First-principles data

## the gas-phase ion-pair formation e⁻ + IrOBr4 → IrBr4⁺ + O⁻ + e⁻
r2SCAN-D4//ωB97X-D3(BJ) results
remark: not checked against measurements
thermochemical threshold energy at 0 K: 10.45 eV

## gaseous SiOCl(OH)⁻, doublet, anion of: chloro(hydroxo)oxosilicon
ωB97X-D3(BJ) results
Hirshfeld spin population on the Cl atom: 0.12
Hirshfeld spin population on the hydroxo ligand: 0.08

## (001)-oriented polar orthorhombic Hf₀.₅Zr₀.₅O₂ (space group Pca2_1) between short-circuited titanium-terminated TiN(111) electrodes, 8 cation planes thick, ordered alloy, rock-salt TiN strained to fit the film, abrupt single-domain model, polarization counted from cubic fluorite, with 1/6 O added for each outermost cation at its top interface, polarized toward the top interface, at the interface that the polarization points toward
r2SCAN+rVV10 results
remark: not checked against measurements; the film reconstructed here
areal density of contacts from the film's Hf to the electrode's Ti: 12.6 per nm²
shortest length of contacts from the film's Hf to the electrode's Ti: 2.92 Å
mean length of contacts from the film's Hf to the electrode's Ti: 3.28 Å

## nitrided SiO₂ on (001) silicon, Si atom (bonded to 3 O at 1.60 to 1.63 Å and 1 S at 2.10 Å; bonded to the added S; 2.2 Å into the amorphous SiO2 from the interface) at an N dangling bond (backed by two Si) with S in place of the N (charge 0; 2.1 Å into the amorphous SiO2 from the interface) in a stack
DFT-HSE06 results
remark: one small model of the interface
intrinsic-atomic-orbital (IAO) charge of Si (ground state): 1.61 e